[r2SCAN+rVV10] a-TiSi2O6, one H2 molecule, lowest-energy site in one cell, centered 3.09 Å from the nearest atom of the pristine glass, shortest contact H–O 2.90 Å (remark: not checked against measurements; a learned potential made the glass): insertion energy (from the gas phase, negative when bound) = -0.14 eV, E_sol(with ZPE) − E_sol(without ZPE) = 0.05 eV